| Formula | Space group | System | Theory | Remark | Result |
|---|---|---|---|---|---|
| Mo2V2S4TeSe3 | No. 6 | - | rev-vdW-DF2 | - | average distance between Te and its 3 nearest neighbours 2.720 Å; average distance between Se and its 3 nearest neighbours 2.517 Å |
| GeS2 | No. 122 | Mn(Ge), on 1 of 10 sublattice sites | LDA | - | calculated gap between the highest occupied and lowest unoccupied levels 0.000 eV |
| Ga3ZnIr4Ca2 | No. 115 | H(i)^×, supercell size: 40 atoms | r2SCAN | - | largest displacement magnitude among host-lattice atoms 0.379 Å |
| ZnPt2Sc4 | No. 166 | Mg(Sc) (11-fold site), on 1 of 16 sublattice sites | r2SCAN | - | a 4.619 Å; c-axis length 22.22 Å; mean distance between the dopant and its 11 nearest neighbours 3.011 Å; change in cell volume per atom -0.588 % |
| WGe2 | No. 180 | - | PBEsol | - | c33 377.9 GPa; c44 101.2 GPa; VRH Poisson's ratio 0.265; polycrystalline longitudinal sound velocity 5.244 km s⁻¹; speed of sound (shear waves, polycrystal) 2.963 km s⁻¹; Debye characteristic temperature from elastic data 398.3 K |
| PdZr6Se2 | No. 189 | - | PET-MAD-S 1.6 (machine-learned potential) | without LO-TO splitting | highest-frequency Γ mode without LO–TO splitting 214 cm⁻¹ |
| (110)-oriented BiInMg surface | No. 216 | 9.9 Å thin film | SG4 | - | workfunction 3.82 eV |
| Al2Ti5N3 | No. 166 | Al(N)^× (site 1 of 2), 40-atom cell, μ_i = μ_i(pure element) | PBEsol | - | formation energy E_f 8.82 eV |
| Pt2Ga2Al | P-3m1 | - | HSE06 | - | density of states within about 0.2 eV of the Fermi energy 0.156 states/eV per atom |
| (100)-oriented Mo6WNb2 surface | No. 12 | 12.1 Å thin film | PBEsol | - | density of states within about 0.2 eV of the Fermi energy 0.681 states/eV per atom |
| (110)-oriented La3Ba surface | No. 123 | 7.9 Å thin film | HSE06 | doubtful: it includes the strain energy of another functional's geometry | surface energy γ 0.52 J/m² |
| (110)-oriented AlZn4Au5 surface | No. 123 | 8.9 Å thin film | r2SCAN | - | density of states within about 0.2 eV of the Fermi energy 0.258 states/eV per atom |
| HgCu2SiSTe3 | No. 8 | In(Hg), on 1 of 4 sublattice sites | r2SCAN | - | substitution energy 0.01 eV |
| InPd2Np2 | No. 127 | Cd(In), on 1 of 6 sublattice sites | PBEsol | not the ground state | substitution energy 0.51 eV |
| Ta2Sr2O7 | No. 12 | Cl(O) (3-fold site), on 1 of 21 sublattice sites | vdW-DF-cx | - | net spin magnetisation per cell 1 Bohr magnetons |
| WHf2Cr2C5 | No. 166 | Mo(W), on 1 of 4 sublattice sites | r2SCAN+rVV10 | - | density of states within about 0.4 eV of the Fermi energy 0.307 states/eV per atom; spin polarisation of the electronic states near the Fermi level 37.69 %; net spin magnetisation per cell 17.08 Bohr magnetons; maximum site-projected spin moment 2.250 Bohr magnetons |